Computed values

Within HSE06 (partly with r²SCAN force constants) + T-matrix, Mo on Si's site in 4H-SiC [P63mc] (4H polytype, quasi-cubic (k) Si site, charge +1, 1 unpaired electron) (remark: not checked against measurements; the defect's scattering is probably a little low; a charged defect's resonance can depend on the cell's size; leaves out scattering by the defect's spin or reorientation; rough, as its electronic state depends on the k-points; the force constants are rough) is found to have a lowest resonance frequency of phonon scattering from scattering phase shifts, sharp and broad resonances alike of 4.0 THz.